Simulation summary

isolated Ni(ads) on biaxially strained Cu(111) (ε = −1.5%, compressive) / transition-state theory on PBEsol with r2SCAN+rVV10's prefactor (remark: not checked against measurements; functionals disagree on its spin; only a scale, as the barrier is under 3 kT) / rate per path of hopping in the easiest direction (25 °C): 4e+11 s⁻¹ / rate per path of hopping in the easiest direction (100 °C): 5.6e+11 s⁻¹ / rate per path of hopping in the easiest direction (250 °C): 8.2e+11 s⁻¹ / rate per path of hopping in the easiest direction (400 °C): 1e+12 s⁻¹